Calculated properties

Task: estimate the GGA-PBEsol result for the (11-20) surface of KRuTeO6 [P312] (5.2 Å film) (remark: not the ground state; doubtful: the run may have ended in a false, metastable or unconverged electronic or spin state).
Answer: work function 4.38 eV

Q: What does HSE06 hybrid DFT give for the (110) facet of AuTi4Zn [P4/mmm, #123] (slab thickness = 6.4 Å)?
A: The work function is 4.24 eV.

Task: estimate the GGA-PBEsol result for the (110) facet of AlRh8 [I4/mmm, #139] (slab thickness = 5.7 Å).
Answer: work function 4.97 eV

Task: estimate the HSEsol result for the (001) surface of Mn4CuS8 [F-43m] (9.2 Å film) (remark: not the ground state; doubtful: this k-mesh is coarse for a metal).
Answer: work function 5.84 eV

Task: estimate the HSE06 hybrid DFT result for the (110) facet of CoCu2Ru [P4/mmm, #123] (slab thickness = 7.1 Å) (remark: doubtful).
Answer: work function 4.32 eV

Task: estimate the GGA-PBEsol result for the (100) facet of Cs2F5NbORb [I4mm, #107] (slab thickness = 9.9 Å).
Answer: work function 2.06 eV

Task: estimate the BEEF-vdW result for the (111) facet of Br6Cs2W [Fm-3m, #225] (slab thickness = 6.1 Å).
Answer: work function 4.23 eV

Q: What does HSE06 hybrid DFT give for the (110) surface of MnFe3Ni [I4mm] (3.9 Å film) (remark: doubtful)?
A: The work function is 4.38 eV.

Q: What does GGA-PBEsol give for a (100) film of InGa3 (about 8 Å thick ({110} on the underlying tetragonal axes))?
A: The work function is 4.19 eV.

Task: estimate the r2SCAN meta-GGA result for a (010) thin film of FePd5 (ca. 11 Å thick, outermost palladium exchanged for nickel).
Answer: work function 4.50 eV

Task: estimate the mTASK result for the (001) facet of AgMg2Sr [Cmcm, #63] (slab thickness = 8.4 Å).
Answer: work function 2.92 eV

Task: estimate the SCAN+rVV10 result for the (100) facet of B2Co2Mg [I4/mmm, #139] (slab thickness = 5.1 Å).
Answer: work function 4.70 eV

Task: estimate the GGA-PBEsol result for a (001) thin film of As2GeNi5 (approximately 11 Å thick, indexed in the ordered unit cell, with Bi on the outermost As sites).
Answer: work function 4.08 eV

Q: What does DFT-LDA give for the (001) facet of GeTiV [P4/nmm, #129] (slab thickness = 14.0 Å) (remark: doubtful)?
A: The work function is 3.33 eV.

Task: estimate the GGA-PBEsol result for the (110) facet of CHf2N [P4/nmm, #129] (slab thickness = 4.6 Å).
Answer: work function 2.63 eV

Q: What does HSE06 hybrid DFT give for the (110) facet of Al3NbRh2 [P4/mmm, #123] (slab thickness = 6.2 Å)?
A: The work function is 4.45 eV.

Task: estimate the mBEEF result for the (0001) facet of Ag3Mg4Rh2 [P-3m1, #164] (slab thickness = 8.4 Å).
Answer: work function 4.17 eV

Q: What does r2SCAN meta-GGA give for the (110) facet of IrRuScZr [F-43m, #216] (slab thickness = 4.5 Å)?
A: The work function is 3.98 eV.

Task: estimate the optB88-vdW result for the (100) facet of IrSi2Y2 [P4/mbm, #127] (slab thickness = 9.7 Å).
Answer: work function 3.14 eV

Q: What does r2SCAN+D3(BJ) give for the (10-10) facet of Bi2PTi6 [P-62m, #189] (slab thickness = 6.3 Å)?
A: The work function is 3.91 eV.

Task: estimate the r2SCAN meta-GGA result for the (11-20) facet of Pt3Rh [R-3m, #166] (slab thickness = 8.2 Å).
Answer: work function 5.27 eV

Q: What does DFT-LDA give for the (100) facet of Mo3Ta4W4 [C2/m, #12] (slab thickness = 14.3 Å)?
A: The work function is 3.60 eV.

Task: estimate the r2SCAN meta-GGA result for the (110) facet of Pd3TiZn2 [P4/mmm, #123] (slab thickness = 8.1 Å).
Answer: work function 4.36 eV

Task: estimate the r2SCAN meta-GGA result for the (101) facet of Mo4NbW5 [P4/mmm, #123] (slab thickness = 12.4 Å).
Answer: work function 3.91 eV

Q: What does GGA-PBEsol give for the (001) surface of orthorhombic PtSi [Pnma] (8.9 Å film)?
A: The work function is 4.86 eV.
Experimentally, PtSi (Pnma) has a work function of 4.97 eV.

Q: What does HSE06 hybrid DFT give for a (100) film of ScTe4 (about 13 Å thick, with Se for the outermost Te)?
A: The work function is 5.42 eV.

Q: What does GGA-PBEsol give for a (010) thin film of AgLa2Si (approximately 9 Å thick, indexed in the ordered unit cell, with Au on the outermost Ag sites)?
A: The work function is 2.94 eV.

Q: What does MGGAC give for the (100) surface of SrRh2As2 [I4/mmm] (6.0 Å film)?
A: The work function is 4.15 eV.

Q: What does TM give for Nb substituting for Ti in a sheet of TiSn2S6 (1 in 4)?
A: The work function is 6.07 eV.

Task: estimate the DFT-LDA result for the (100) facet of IrMgZn2 [I4/mmm, #139] (slab thickness = 7.6 Å).
Answer: work function 3.84 eV

Task: estimate the HSE06 hybrid DFT result for the (001) surface of Fe2Al [I41/amd] (11.2 Å film) (remark: doubtful).
Answer: work function 4.56 eV

Q: What does r2SCAN meta-GGA give for the (010) facet of AlGa2Ru3 [Cmmm, #65] (slab thickness = 12.7 Å)?
A: The work function is 4.69 eV.